Computed values

| compound | space group | method | remark | energy of mixing from Ni2SiO4 and Ni2SnO4 in the Fd-3m structure [meV/atom] |
|---|---|---|---|---|
| SnNi4SiO8 | No. 216 | PBEsol+U | doubtful: it includes the strain energy of another functional's geometry | 29.92 |